{"formula": "Ca3Pt7Ga2", "sg": "R-3m", "xc": "r2SCAN meta-GGA", "average net Bader charge per Ca atom [e]": 1.44, "average net Bader charge per Pt atom [e]": -0.81, "average net Bader charge per Ga atom [e]": 0.66}
{"formula": "KAuThTe3", "sg": "Cmcm", "xc": "r2SCAN+rVV10", "average net Bader charge per K atom [e]": 0.81, "average net Bader charge per Au atom [e]": -0.44, "average net Bader charge per Th atom [e]": 2.04, "average net Bader charge per Te atom [e]": -0.80}
{"formula": "C9H7CrO3", "sg": "P-1", "xc": "r2SCAN+rVV10", "average net Bader charge per Cr atom [e]": 1.21, "average net Bader charge per H atom [e]": 0.08, "average net Bader charge per C atom [e]": 0.21, "average net Bader charge per O atom [e]": -1.22}
{"formula": "CaHf(PO4)2", "sg": "P-3m1", "xc": "r2SCAN meta-GGA", "average net Bader charge per Ca atom [e]": 1.70, "average net Bader charge per Hf atom [e]": 2.84, "average net Bader charge per P atom [e]": 3.90, "average net Bader charge per O atom [e]": -1.54}
{"formula": "AgGaCl5", "sg": "C2/c", "xc": "r2SCAN+rVV10", "average net Bader charge per Ag atom [e]": 0.86, "average net Bader charge per Ga atom [e]": 1.65, "average net Bader charge per Cl atom [e]": -0.50}
{"formula": "Co3FeSe4", "sg": "Cm", "xc": "r2SCAN meta-GGA", "average net Bader charge per Co atom [e]": 0.67, "average net Bader charge per Fe atom [e]": 0.81, "average net Bader charge per Se atom [e]": -0.70}
{"formula": "Sr3Pd20Ge6", "sg": "Fm-3m", "xc": "r2SCAN meta-GGA", "average net Bader charge per Sr atom [e]": 1.38, "average net Bader charge per Pd atom [e]": -0.33, "average net Bader charge per Ge atom [e]": 0.41}
{"formula": "SrAg3Ge2", "sg": "C2/m", "xc": "r2SCAN meta-GGA", "average net Bader charge per Sr atom [e]": 1.41, "average net Bader charge per Ag atom [e]": -0.17, "average net Bader charge per Ge atom [e]": -0.45}
{"formula": "As2SeS2", "sg": "R-3m", "xc": "r2SCAN+rVV10", "average net Bader charge per As atom [e]": 0.80, "average net Bader charge per Se atom [e]": -0.52, "average net Bader charge per S atom [e]": -0.54}
{"formula": "CoAsS", "sg": "P213", "xc": "r2SCAN meta-GGA", "average net Bader charge per Co atom [e]": 0.43, "average net Bader charge per As atom [e]": 0.20, "average net Bader charge per S atom [e]": -0.63}
{"formula": "Ag2Ni3(HPO4)(PO4)2", "sg": "Ima2", "xc": "r2SCAN+U", "average net Bader charge per Ag atom [e]": 0.73, "average net Bader charge per Ni atom [e]": 1.41, "average net Bader charge per H atom [e]": 0.66, "average net Bader charge per P atom [e]": 3.84, "average net Bader charge per O atom [e]": -1.49}
{"formula": "C12H20F2GeN2O2", "sg": "C2/c", "xc": "r2SCAN+rVV10", "average net Bader charge per N atom [e]": -1.30, "average net Bader charge per H atom [e]": 0.04, "average net Bader charge per Ge atom [e]": 2.18, "average net Bader charge per C atom [e]": 0.31, "average net Bader charge per O atom [e]": -1.26, "average net Bader charge per F atom [e]": -0.78}
{"formula": "BaAgGa2", "sg": "R-3m", "xc": "r2SCAN meta-GGA", "average net Bader charge per Ba atom [e]": 1.22, "average net Bader charge per Ag atom [e]": -0.57, "average net Bader charge per Ga atom [e]": -0.32}
{"formula": "KH2SCl", "sg": "Pmma", "xc": "r2SCAN+rVV10", "average net Bader charge per K atom [e]": 0.86, "average net Bader charge per H atom [e]": 0.06, "average net Bader charge per S atom [e]": -0.16, "average net Bader charge per Cl atom [e]": -0.81}
{"formula": "Mg6Pd2Pt", "sg": "P-3m1", "xc": "r2SCAN meta-GGA", "average net Bader charge per Mg atom [e]": 1.48, "average net Bader charge per Pd atom [e]": -3.12, "average net Bader charge per Pt atom [e]": -2.61}
{"formula": "CaY3S4", "sg": "I4/mmm", "xc": "r2SCAN meta-GGA", "average net Bader charge per Ca atom [e]": 1.42, "average net Bader charge per Y atom [e]": 1.76, "average net Bader charge per S atom [e]": -1.67}
{"formula": "Y2ScIn3", "sg": "P4/mmm", "xc": "r2SCAN meta-GGA", "average net Bader charge per Y atom [e]": 1.38, "average net Bader charge per Sc atom [e]": 1.34, "average net Bader charge per In atom [e]": -1.37}
{"formula": "Ta3SCl7", "sg": "Cm", "xc": "r2SCAN+rVV10", "average net Bader charge per Ta atom [e]": 1.74, "average net Bader charge per S atom [e]": -0.88, "average net Bader charge per Cl atom [e]": -0.62}
{"formula": "CsPdPaSe3", "sg": "P21/m", "xc": "r2SCAN+rVV10", "average net Bader charge per Cs atom [e]": 0.79, "average net Bader charge per Pd atom [e]": -0.12, "average net Bader charge per Pa atom [e]": 2.07, "average net Bader charge per Se atom [e]": -0.91}
{"formula": "C10H6Br2Cl2CuI2N2", "sg": "C2/c", "xc": "r2SCAN+rVV10", "average net Bader charge per Cl atom [e]": -0.63}
{"formula": "CaCo3Si2", "sg": "P6/mmm", "xc": "r2SCAN meta-GGA", "average net Bader charge per Ca atom [e]": 1.36, "average net Bader charge per Co atom [e]": -0.52, "average net Bader charge per Si atom [e]": 0.10}
{"formula": "K2Mg3H8", "sg": "C2/m", "xc": "r2SCAN meta-GGA", "average net Bader charge per K atom [e]": 0.82, "average net Bader charge per Mg atom [e]": 1.67, "average net Bader charge per H atom [e]": -0.83}
{"formula": "Mg6PdCu2", "sg": "Immm", "xc": "r2SCAN meta-GGA", "average net Bader charge per Mg atom [e]": 1.41, "average net Bader charge per Pd atom [e]": -3.43, "average net Bader charge per Cu atom [e]": -2.51}
{"formula": "CrSn2F6", "sg": "P-1", "xc": "r2SCAN+U+rVV10", "average net Bader charge per Cr atom [e]": 1.55, "average net Bader charge per Sn atom [e]": 1.63, "average net Bader charge per F atom [e]": -0.80}
{"formula": "La2Ni4Ga3Ge", "sg": "P-4m2", "xc": "r2SCAN meta-GGA", "average net Bader charge per La atom [e]": 1.53, "average net Bader charge per Ni atom [e]": -0.57, "average net Bader charge per Ga atom [e]": -0.13, "average net Bader charge per Ge atom [e]": -0.39}
{"formula": "YV2Ge2", "sg": "I4/mmm", "xc": "r2SCAN meta-GGA", "average net Bader charge per Y atom [e]": 1.67, "average net Bader charge per V atom [e]": 0.65, "average net Bader charge per Ge atom [e]": -1.48}
{"formula": "RbLiBeF4", "sg": "P63", "xc": "r2SCAN meta-GGA", "average net Bader charge per Rb atom [e]": 0.92, "average net Bader charge per Li atom [e]": 0.91, "average net Bader charge per Be atom [e]": 1.78, "average net Bader charge per F atom [e]": -0.90}
{"formula": "Y2Sc4S9", "sg": "P-3c1", "xc": "r2SCAN meta-GGA", "average net Bader charge per Y atom [e]": 2.05, "average net Bader charge per Sc atom [e]": 1.90, "average net Bader charge per S atom [e]": -1.30}
{"formula": "YScPTe", "sg": "R3m", "xc": "r2SCAN meta-GGA", "average net Bader charge per Y atom [e]": 1.69, "average net Bader charge per Sc atom [e]": 1.65, "average net Bader charge per P atom [e]": -2.01, "average net Bader charge per Te atom [e]": -1.33}
{"formula": "Ra2N2H", "sg": "C2/c", "xc": "r2SCAN meta-GGA", "average net Bader charge per Ra atom [e]": 1.33, "average net Bader charge per N atom [e]": -0.95, "average net Bader charge per H atom [e]": -0.77}
{"formula": "RbTlMn2Br8", "sg": "P-3", "xc": "r2SCAN+U+rVV10", "average net Bader charge per Rb atom [e]": 0.89, "average net Bader charge per Tl atom [e]": 1.15, "average net Bader charge per Mn atom [e]": 1.30, "average net Bader charge per Br atom [e]": -0.58}
{"formula": "Sc2ZnGa3", "sg": "Fmmm", "xc": "r2SCAN meta-GGA", "average net Bader charge per Sc atom [e]": 1.44, "average net Bader charge per Zn atom [e]": -0.54, "average net Bader charge per Ga atom [e]": -0.78}